DFT results

compound & space group & system & method & remark & result \\
\hline
PrGeH & Cmcm & temperature: 300, mass of: H, mass: 16.0 & Boltzmann equation in r2SCAN, with H's mass set to 16 & without scattering by electrons; metallic, and in good metals electrons carry most of the heat; the lattice part leaves out scattering by electrons, so may be too high & phonon thermal conductivity along the b axis at T = 300 K from r²SCAN Boltzmann transport calculations with the mass of one atomic species modified 5.62 W/mK; κ_L along c at 300 K (r2SCAN BTE, mass of one atomic species changed) 10.98 W/mK \\
monoclinic BiTa3O9 & P2_1/m, no. 11 & - & HSE06 & - & total magnetic moment per atom 0.0 μB/atom \\